We ran PBEsol on Ba₂PtAu in Amm2 (at 6 gigapascals) and found that its wavenumber of the lowest-lying optical phonon at the Brillouin zone centre (negative if imaginary) is 56.78 cm-1.
We ran EAM (force field) on FePtNi10 in C2/m (-2.4% uniaxial strain along [010]) and found that its wavenumber of the lowest-lying optical phonon at the Brillouin zone centre (negative if imaginary) is 76.94 cm-1.
We ran rVV10 on TaWS3Te in P3m1 (+3% uniaxial strain along [1-100], other dimensions held) and found that its wavenumber of the lowest-lying optical phonon at the Brillouin zone centre (negative if imaginary) is 19.57 cm-1.
When Hf₂TiN in Immm is calculated with r2SCAN, the wavenumber of the lowest-lying optical phonon at the Brillouin zone centre (negative if imaginary) is 130.1 cm-1.
We ran SevenNet-0 (machine-learned potential) on SrAg2SiSe4 in I-42m and found that its wavenumber of the lowest-lying optical phonon at the Brillouin zone centre (negative if imaginary) is -31.79 cm-1.
We ran HISS on NbNi₂Si₃ in P-4m2 and found that its wavenumber of the lowest-lying optical phonon at the Brillouin zone centre (negative if imaginary) is 143.7 cm-1.
When WRh2Ni in I4/mmm is calculated with PBEsol, the wavenumber of the lowest-lying optical phonon at the Brillouin zone centre (negative if imaginary) is 150.6 cm-1.
We ran PET-MAD-S 1.6 (machine-learned potential) on HfZrTa₂Si₂ in Fmm2 and found that its wavenumber of the lowest-lying optical phonon at the Brillouin zone centre (negative if imaginary) is 99.54 cm-1.